Calculated properties

With PBE, we obtain for a neutral S-on-W antisite in a sheet of WS₂ (S-rich limit, 36-atom supercell) (remark: doubtful: it includes the strain energy of another functional's geometry) a formation energy of 3.86 eV.

Calculations on a neutral missing Si atom (site 2 of 4) in TiTaSi₄ (Amm2) (30-atom cell, μi = μi(pure element)) with r2SCAN+SOC (remark: doubtful: it includes the strain energy of another functional's geometry) yield a formation energy of -0.68 eV.

With PBEsol, we obtain for a neutral H interstitial defect in NiS (P4₂/mmc) (S-rich limit, 32-atom supercell) a formation energy of -0.25 eV.

With PBEsol, we obtain for a neutral missing Al atom in Y₂ScAlO₆ (R3̄) (40-atom cell, μi = μi(pure element)) a formation energy of 12.21 eV.

Calculations on a neutral missing In atom (site 2 of 4) in ordered In₀.₈Al₀.₂As (Cm) (30-atom cell, μi = μi(pure element)) with r2SCAN (remark: doubtful) yield a formation energy of 3.72 eV.

Calculations on a neutral Ba self-interstitial in ordered BaZr₀.₅Ti₀.₅O₃ (Amm2) (30-atom cell, μi = μi(pure element)) with SevenNet-0 (machine-learned potential) yield a formation energy of 8.03 eV.

Calculations on a neutral Y-on-Zn antisite in Y₂ZnS₄ thiospinel (28-atom cell, μi = μi(pure element)) with LDA (remark: doubtful: it includes the strain energy of another functional's geometry) yield a formation energy of -2.98 eV.

Experiment gives Pd (fcc, Fm-3m) a vacancy formation energy of 1.85 eV. With PBE, we obtain for a neutral vacancy in Pd (Fm3̄m) (27-atom cell, μi = μi(pure element)) a formation energy of 1.27 eV.

With MACE-MPA-0+D3(BJ) (machine-learned potential), we obtain for a neutral missing S atom in Ti₂SO (Imm2) (32-atom cell, μi = μi(pure element)) a formation energy of 1.96 eV.

Calculations on a neutral W vacancy in NbWS2Te2 (P-6m2) (24-atom cell, from the pure elements) with PBE+D3(BJ) yield a formation energy of 2.08 eV.

Calculations on a neutral As self-interstitial in B₃Al₃P₅As (Pmm2) (24-atom cell, μi = μi(pure element)) with PBE yield a formation energy of 3.37 eV.

With PBEsol, we obtain for a neutral missing N atom in chalcopyrite MgSiN₂ (I4̄2d) (32-atom cell, μi = μi(pure element)) a formation energy of 5.45 eV.

Calculations on a neutral Rb vacancy in rock-salt RbBr (Fm-3m) (32-atom cell, Br-rich) with r2SCAN (remark: doubtful) yield a formation energy of 1.19 eV.

With LDA, we obtain for a neutral Sb vacancy in Ga2SbAs (P-4m2) (32-atom cell, from the pure elements) (remark: doubtful) a formation energy of 2.72 eV.

Calculations on a neutral S-on-W antisite in ordered W₀.₅Mo₀.₅SSe (Cm) (36-atom cell, μi = μi(pure element)) with PBE+D3(BJ) yield a formation energy of 5.87 eV.

With PET-MAD-S 1.6 (machine-learned potential), we obtain for a neutral missing As atom in NaCl-type AlAs (Al-rich limit, 54-atom supercell) a formation energy of 0.14 eV.

With r2SCAN, we obtain for a neutral N interstitial in Y2Sc3InN6 (Cm) (24-atom cell, from the pure elements) (remark: doubtful: it includes the strain energy of another functional's geometry) a formation energy of 2.73 eV.

With PBE+D3(BJ), we obtain for a neutral S-on-Se antisite in SnPtS₂Se₂ (P2/m) (24-atom cell, μi = μi(pure element)) a formation energy of -0.15 eV.

Calculations on a neutral missing Ta atom in TiTaCN (R3m) (28-atom cell, μi = μi(pure element)) with PBE yield a formation energy of 2.72 eV.

With r2SCAN, we obtain for a neutral missing Mo atom (site 3 of 3) in TiMoN₂ (C2/m) (32-atom cell, μi = μi(pure element)) (remark: doubtful: it includes the strain energy of another functional's geometry) a formation energy of 1.72 eV.

With PBE+D3(BJ), we obtain for a neutral missing Sb atom (site 1 of 3) in BiSb₃Se₃Te₃ (Cm) (30-atom cell, μi = μi(pure element)) a formation energy of 2.09 eV.

Calculations on a neutral missing As atom in BAlAsSb (Pmm2) (32-atom cell, μi = μi(pure element)) with PET-OMAD-S (machine-learned potential) yield a formation energy of 0.70 eV.

Calculations on a neutral As-on-P antisite (site 6 of 6) in Al5InGa2P6As2 (P1) (32-atom cell, from the pure elements) with r2SCAN yield a formation energy of 0.17 eV.

Calculations on a neutral missing Ge atom (site 5 of 7) in Ge₇Si₅ (P3m1) (Si-rich limit, 48-atom supercell) with PET-MAD-S 1.6 (machine-learned potential) yield a formation energy of 2.64 eV.

With PET-MAD-S 1.6 (machine-learned potential), we obtain for a neutral missing Ti atom in TiTaSi₂ (P6̄m2) (36-atom cell, μi = μi(pure element)) a formation energy of 2.81 eV.

Calculations on a neutral missing S atom (site 1 of 6) in HfNbSnS₆ (P3m1) (36-atom cell, μi = μi(pure element)) with optB88-vdW (remark: doubtful: it includes the strain energy of another functional's geometry) yield a formation energy of 1.42 eV.

Calculations on a neutral missing Zr atom in ZrN (P6₃/mmc) (N-rich limit, 36-atom supercell) with PET-MAD-S 1.6 (machine-learned potential) yield a formation energy of 0.52 eV.

Calculations on a neutral In-on-Ga antisite (site 1 of 2) in ordered In₀.₅Ga₀.₅Te (P2/m) (24-atom cell, μi = μi(pure element)) with SevenNet-l3i5 (machine-learned potential) yield a formation energy of -0.16 eV.

With revPBE, we obtain for a neutral In-on-As antisite in In₃AsSb₂ (P3m1) (24-atom cell, μi = μi(pure element)) (remark: doubtful: it includes the strain energy of another functional's geometry) a formation energy of 1.93 eV.

Calculations on a neutral Ti-on-Mo antisite in TiMoS2Te2 (P3m1) (24-atom cell, from the pure elements) with rev-vdW-DF2 yield a formation energy of -0.96 eV.

Calculations on a neutral Si vacancy (site 2 of 2) in HfZrSi2O8 (I-4m2) (36-atom cell, from the pure elements) with PBE yield a formation energy of 14.67 eV.

With r2SCAN, we obtain for a neutral missing Ga atom (site 1 of 4) in BaGa₄Se₇ (Pc) (24-atom cell, μi = μi(pure element)) (remark: doubtful) a formation energy of 3.31 eV.